Computed values

Formula, Space group, System, Functional, Remark, Formation enthalpy [eV]
monoclinic yttrium scandium hafnium phosphide (YScHf2P4), P2/m, "neutral hafnium-on-scandium antisite, 32-atom cell, μ_i = μ_i(pure element)", DFT-HSE06, doubtful: it includes the strain energy of another functional's geometry, 0.9